| compound | space group | theory | mean atomic volume [Å3/atom] |
|---|---|---|---|
| SrFe₂SnO₆ | P4/mmm, #123 | MACE-MPA-0 (machine-learned potential) | 12.0 |